{"formula": "wurtzite AlN alloyed with Sc at 25% of the cation sites", "case": "(0001) film, equibiaxial strain 0%, one SQS realization (Al36Sc12N48), single polarization domain", "xc": "DFT (r2SCAN)", "remark": "not checked against measurements", "piezoelectric constant e33 [C/m²]": 2.17, "piezoelectric constant e31 [C/m²]": -0.69, "piezoelectric constant e15 [C/m²]": -0.25, "piezoelectric constant e31,f of a clamped film [C/m²]": -1.79}
{"formula": "polar orthorhombic (Pca21) ZrO2 with Ta on 6.25% of the cation sites and N on 3.12% of the anion sites", "case": "0 GPa, Zr30Ta2O62N2 quasirandom supercell, single configuration, single domain, 1-axis on the long axis, 3-axis on the polarization vector as defined from cubic fluorite", "xc": "DFT-PBEsol", "remark": "not checked against measurements", "piezoelectric constant e33 [C/m²]": -1.50, "piezoelectric constant e31 [C/m²]": -1.78, "piezoelectric constant e32 [C/m²]": -1.87, "piezoelectric constant e15 [C/m²]": -0.33, "piezoelectric constant e24 [C/m²]": 0.82}
{"formula": "wurtzite GaN co-doped with Ca (25% of cation sites) and Hf (25% of cation sites)", "case": "zero stress, one Ga24Ca12Hf12N48 special quasirandom structure (SQS), single-domain", "xc": "DFT (r2SCAN)", "remark": "not checked against measurements", "piezoelectric constant e33 [C/m²]": 1.82, "piezoelectric constant e31 [C/m²]": -0.51, "piezoelectric constant e15 [C/m²]": -0.23, "piezoelectric constant e31,f of a clamped film [C/m²]": -1.71}
{"formula": "polar o-Hf0.5Zr0.5O2 with 18.8% of the cations replaced by Y and 4.69% of the O sites left vacant as compensation", "case": "0 GPa, Hf13Zr13Y6O61 quasirandom supercell, single configuration, single domain, 1-axis on the long axis, 3-axis on the polarization vector as defined from cubic fluorite", "xc": "r2SCAN+rVV10", "remark": "not checked against measurements; the polar phase is strongly distorted; a more distorted form of the stress-free polar phase is lower; functionals disagree widely", "piezoelectric constant e33 [C/m²]": -0.71}